DFT results

Y3Rh3In2Sn in Amm2 by r2SCAN -> mean interband ε2 from 800 to 2500 nm 38